{"formula": "MgSeO₄·3H₂O", "sg": "P2₁3, no. 198", "xc": "HSE06", "calculated lowest direct bandgap [eV]": 6.16}
{"formula": "LaHgSb", "sg": "Cmcm, no. 63", "xc": "r2SCAN+D4", "remark": "with spin-orbit coupling", "formation energy with respect to competing phases [meV per atom]": 52}